Computed values

| crystal | system | functional | remark | vacancy–Sc NN distance in the optimized structure [angstrom] | vacancy–N NN distance in the optimized structure [angstrom] | vacancy–Al NN distance in the optimized structure [angstrom] |
|---|---|---|---|---|---|---|
| shorted thin-film capacitor of wurtzite-structured Al₀.₆₇Sc₀.₃₃N(0001) with Ti-terminated TiN(111) as top and bottom electrodes | 8 cation planes thick, ordered alloy with zigzag chains of the rarer cation, rock-salt TiN strained to fit the film, abrupt single-domain model, polarized from bottom to top, with one N vacancy in the layer of cation plane 6 from the bottom, one per 55 Å², neutral cell | r²SCAN+rVV10 | not checked against measurements; the electrode is strained by up to 5.6% | 2.11 | 2.94 | 1.89 |